DFT results

At the r²SCAN level, Ca2 In1 O6 V1 (P2_1/c) shows an elastic tensor component C46 of -6.0 GPa.
According to r2SCAN+rVV10, H5 N1 O10 P3 Sm1 (P-1) has an elastic tensor component C24 of 12.4 GPa, an elastic tensor component C25 of 4.4 GPa, an elastic tensor component C26 of -1.3 GPa, an elastic tensor component C34 of 11.8 GPa, an elastic tensor component C35 of -0.1 GPa and an elastic tensor component C36 of 3.5 GPa.
According to r²SCAN, Ba2 Ir1 Mg1 O6 (Fm-3m) has an elastic tensor component C11 of 222 GPa, an elastic tensor component C12 of 90.0 GPa and an elastic tensor component C44 of 91.6 GPa.
According to r2SCAN+rVV10, chalcostibite copper antimony disulphide has an elastic tensor component C44 of 28.9 GPa, an elastic tensor component C55 of 27.3 GPa and an elastic tensor component C66 of 31.7 GPa.
At the r²SCAN level, Ga2 Ni1 Ru1 (Fm-3m) shows an elastic tensor component C11 of 252 GPa, an elastic tensor component C12 of 175 GPa and an elastic tensor component C44 of 93.4 GPa.
According to r²SCAN, Hf3Ni2Cu4 (P-62m) has an elastic tensor component C11 of 231 GPa, an elastic tensor component C12 of 117 GPa, an elastic tensor component C13 of 138 GPa, an elastic tensor component C33 of 197 GPa and an elastic tensor component C44 of 70.6 GPa.
At the r2SCAN+U level, Ba1 Cr1 F7 Mg1 (P2_1/c) shows an elastic tensor component C46 of -8.7 GPa.
According to r²SCAN, O9 Se3 Zr1 (Cc) has an elastic tensor component C46 of 8.5 GPa.
At the r2SCAN+rVV10 level, Bi3Te4 (Cmmm) shows an elastic tensor component C44 of 11.3 GPa, an elastic tensor component C55 of 31.5 GPa and an elastic tensor component C66 of 11.6 GPa.
At the r²SCAN level, C4 Sc3 Zn1 (Immm) shows an elastic tensor component C11 of 282 GPa, an elastic tensor component C12 of 82.0 GPa, an elastic tensor component C13 of 81.5 GPa, an elastic tensor component C22 of 389 GPa, an elastic tensor component C23 of 51.4 GPa and an elastic tensor component C33 of 334 GPa.
According to r²SCAN, O9 Re2 Sm3 (P-1) has an elastic tensor component C44 of 72.0 GPa, an elastic tensor component C55 of 76.0 GPa, an elastic tensor component C66 of 65.5 GPa, an elastic tensor component C14 of -2.7 GPa, an elastic tensor component C15 of -3.4 GPa and an elastic tensor component C16 of 17.8 GPa.
At the r²SCAN level, Ru1 Si2 Ti2 (P4/mbm) shows an elastic tensor component C11 of 335 GPa, an elastic tensor component C12 of 160 GPa, an elastic tensor component C13 of 118 GPa, an elastic tensor component C33 of 242 GPa, an elastic tensor component C44 of 122 GPa and an elastic tensor component C66 of 134 GPa.
According to r²SCAN, B1 Pd2 Y1 (P6_222) has an elastic tensor component C11 of 220 GPa, an elastic tensor component C12 of 111 GPa, an elastic tensor component C13 of 106 GPa, an elastic tensor component C33 of 186 GPa and an elastic tensor component C44 of 45.7 GPa.
At the r²SCAN level, LaAgSn (P63mc) shows an elastic tensor component C11 of 130 GPa, an elastic tensor component C12 of 55.4 GPa, an elastic tensor component C13 of 44.6 GPa, an elastic tensor component C33 of 74.3 GPa and an elastic tensor component C44 of 45.2 GPa.
According to r2SCAN+rVV10, TeSe (P1) has an elastic tensor component C44 of 26.4 GPa, an elastic tensor component C55 of 29.5 GPa, an elastic tensor component C66 of 11.2 GPa, an elastic tensor component C14 of 9.0 GPa, an elastic tensor component C15 of 0.5 GPa and an elastic tensor component C16 of 1.1 GPa.
At the r²SCAN level, strontium tellurate (SrTeO4) (I4_1/a) shows an elastic tensor component C16 of -16.0 GPa.